Computed values

gas-phase dissociation ZrH(vinyl)3 → Zr(vinyl)3 + H by CCSD(T)//ωB97X-D3(BJ) (remark: not checked against measurements) => bond dissociation energy at 0 K 3.01 eV
decomposition of SiH3Cl* to SiH3* + Cl* over Ni/Si-terminated NiSi(111) in the presence of coadsorbed CH2CHCH2 (1.7 nm⁻²), periodic surface cell of 1.16 square nanometres by RPBE//rev-vdW-DF2 (remark: not checked against measurements) => ΔE_rxn (species adsorbed separately) -1.32 eV
amorphous phase of In-Ga-Zn-O with 2:3:1 cation stoichiometry, Ga atom (bonded to 5 O; 3.90 Å from the defect) at interstitial H (charge +1; as a hydroxyl; nearest metals Ga at 2.5 Å, In at 2.6 Å, Ga at 2.7 Å, In at 2.9 Å and Ga at 2.9 Å) by r2SCAN (remark: not checked against measurements; a learned potential made the glass; without the cell's charged background, about 0.2 eV higher per unit of positive charge; with the core hole its sign may differ) => initial-state ΔBE(Ga 1s) vs. the Ga mean in the defect-free film -0.44 eV, initial-state gallium 1s core-electron binding energy minus that of the same atom without the defect 0.04 eV
orthorhombic zirconium disilicide (Cmcm, no. 63), Sn_Si, most stable of the symmetry-inequivalent sites, chemical-potential limits from the pure elements or the onset of spontaneous vacancies, other compounds neglected by RPBE on r²SCAN geometries (remark: not checked against measurements) => solution energy of Sn under Zr-rich conditions, relative to bulk Sn -0.13 eV, solution energy of Sn under Si-rich conditions, relative to bulk Sn 0.69 eV
gaseous TiCl3(Me-amd), name: trichloro(N,N'-dimethylacetamidinato)titanium by ωB97X-D3(BJ) => shortest central atom–ligand distance d(Ti–Cl) 2.177 Å, maximum centre-to-ligand Ti–Cl distance 2.231 Å, shortest central atom–ligand distance d(Ti–N) 2.020 Å, maximum centre-to-ligand Ti–N distance 2.056 Å, narrowest Cl–Ti–Cl angle 98 degrees, largest chlorine–titanium–chlorine bond angle 111 degrees
CHCHCCHCC adsorbed on Ir(100) by rev-vdW-DF2 (remark: this method missed its lab check) => formation energy referenced to gas-phase CH4 and H2 5.25 eV
gaseous CoH(chd), name: (1,3-cyclohexadiene)hydridocobalt by binary-encounter-Bethe (BEB) theory on Hartree-Fock orbitals with an ωB97M-V threshold (remark: not checked against measurements) => Maxwellian electron-impact ionization rate coefficient at T_e = 2 eV 7.2e-16 m³/s
the reaction AlH2(N(CH3)3)* → AlH(N(CH3)3)* + H* on Al-terminated NiAl(100) by harmonic transition-state theory on optB88-vdW//rev-vdW-DF2 (remark: the same calculation in rev-vdW-DF2 missed its lab check on barriers) => log10 k_fwd (s⁻¹) at 200 °C 10.2, log10 k_fwd (s⁻¹) at 300 °C 10.8, log10 k_fwd (s⁻¹) at 400 °C 11.2, log10 k_b (s⁻¹ per site, unit coverages) at 300 °C 8.4
bare (-111) surface of monoclinic HfO2, surface Hf atom (bonded to 6 O, and to O of the adsorbate; 1.3 Å below the adsorbate-free surface's top heavy atom) beside intact adsorbed H2O2, adsorbed at an areal density of 0.76/nm² by r²SCAN ΔSCF on r²SCAN+rVV10 geometries (remark: its lab check passed, but had no case like this; at best metastable, as a reacted form is lower; less sure for a transition metal in a compound) => Hf 4f7/2 CLS relative to the substrate component 0.02 eV, Hf 4f7/2 core-level shift excluding final-state screening, relative to the same line of the substrate -0.08 eV, final-state (screening) contribution to the Hf 4f7/2 binding energy shift from the substrate line 0.10 eV
β-Si3N4(0001) slab terminated by 6.0 NH2 and 6.0 NH per square nanometer of surface, intact adsorbed Sn(NMe2)4, adsorbed at an areal density of 0.67/nm² by r²SCAN on r²SCAN+rVV10 geometries => change in the vacuum energy level from the adsorbate-free to the adsorbate-covered surface -0.30 eV
antiparallel bilayer of Bi2SeTe2 sliding from AbCaB CbAcB to AbCaB AcBaC stacking, registry given bottom first, anions in caps by optB86b-vdW (remark: not checked against measurements) => a (fixed at the monolayer value) 4.285 Å, change in electrostatic potential difference across the slab (vacuum above minus vacuum below) -100.9 mV, magnitude of ΔP_2D/2 on switching (out-of-plane dipole per unit area) 0.447 pC/m, monolayer C11^2D 60.7 N/m, monolayer C12^2D 15.3 N/m
ABC-type thermal Rh ALD on Rh(211) (A = Rh(cod)Cp, B = O2, C = H2), doses: 10 Pa for 2 s then 100 Pa for 10 s then 100 Pa for 10 s, with 5 s purges, cod: 1,5-cyclooctadiene by a mean-field microkinetic model on optB88-vdW//rev-vdW-DF2 (worse than guessing on published processes) (remark: this model missed its lab check; every site acts as a step edge in the model; the precursor already loosens a ligand as it lands; the model has no sink for the precursor's carbon, so any that stays limits growth; saturation is unsure, as dense layers rebuild the surface; self-limited growth) => net Rh loading per cycle at T = 200 °C 1.3 atoms/nm², net Rh loading per cycle at T = 300 °C 1.6 atoms/nm², net Rh loading per cycle at T = 400 °C 1.5 atoms/nm²
dissociation of adsorbed SiH2I2 into adsorbed SiH2I and I on Mo(111) by harmonic transition-state theory on optB88-vdW//rev-vdW-DF2 (remark: the same calculation in rev-vdW-DF2 missed its lab check on barriers; it probably has a faster way to split; the saddle is mainly another motion than the bond's breaking; a reactant or product has no intact minimum; further bonds break past the saddle) => log10 k_fwd (s⁻¹) at 200 °C 12.6, log10 k_fwd (s⁻¹) at 300 °C 12.6, log10 k_fwd (s⁻¹) at 400 °C 12.6
Cu2O(111) slab with 2.4 HCl per nm² adsorbed on its originally bare surface, in-plane supercell area: 1.24 nm2 by r²SCAN+rVV10 (remark: a rebuilt layer, which a real surface needn't reach; from a provisional projection) => ICOHP_avg,before of retained O–Cu back bonds for surface O that ends up bonded to 1 added H -3.26 eV, ⟨ICOHP⟩ of intact O–Cu backbonds, after modification, surface O with 1 added H -2.39 eV
bare RuO2(110) facet, reaction N2H4 → NHNH2* + H* (dissociative adsorption), 1.18 nm² simulation cell by r²SCAN+rVV10 (remark: r2SCAN+rVV10's magnetism here may be an artefact) => ΔE_ZPE of the intrinsic activation barrier (adsorbed state → TS) -0.16 eV, zero-point correction to E_TS, with the separated reactants as the zero of energy -0.02 eV, ΔE_ZPE of adsorption, prior to reaction 0.14 eV, ΔZPE of reaction (separated reactants → product) 0.08 eV
nitrogen-vacancy–hydrogen complex near the interface of Si3N4-capped polar GaN, 1.2 Å inside the a-Si3N4 layer, measured from interface 1 with the Ga-face (0001) of GaN by HSE06 (remark: one site in one model; shallow levels aren't counted; the passivant doesn't stay bonded at the defect) => lowest-energy charge state with the Fermi level at the GaN valence band edge 2 e, thermodynamically stable charge state at E_F = E_CBM in GaN 0.00 e